[B3LYP-D4/C-PCM] the intermediate in the aqueous cleavage of the Si-O bond of Si(GeH3)3-OH (a cluster model of SiGe) by OH⁻, 3 further explicit waters, etchant at 1 mol/L, associative path; at this point: adduct: Si–O_LG distance (LG: leaving group) = 1.716 Å
[r2SCAN with HSE06 band edges] α-quartz GeO₂, selenium replacing oxygen (Se_{O}) (remark: such peaks were too low in GaN): PL peak position for radiative electron capture by the +1 charge state = 2.46 eV
[r2SCAN with a full core hole] In-Zn-O in the amorphous phase (In:Zn at. ratio 5:1), O atom (neighbours Zn at 2.05 Å (which has 5 O), In at 2.12 Å (6 O), In at 2.20 Å (6 O), In at 2.28 Å (6 O)), quenched, defect-free, sample ID 1, 1 eV broadening applied, energy calibrant: measured ZnO peak (remark: such values missed their lab check; a learned potential made the glass): O K-edge onset energy (σ = 0.25 Mb) = 531.54 eV, centroid energy of the O K-edge absorption spectrum between 528 and 548 eV = 538.12 eV, energy of the 1st of 2 peaks in the oxygen K-edge X-ray absorption spectrum = 533.0 eV, energy position of oxygen K-edge XANES peak 2 of 2 = 537.4 eV
[ωB97X-D3(BJ)] gas-phase protolysis Sc(Me-amd)Cp2 + HI → Sc(Me-amd)CpI + CpH, Me-amd: N,N'-dimethylacetamidinate: ΔS‡ (298 K, 1 bar, singlet path, vs. separated reactants) = -167.4 J/(mol K), ΔZPVE from the separated reactants to the singlet TS = 1.8 kJ mol⁻¹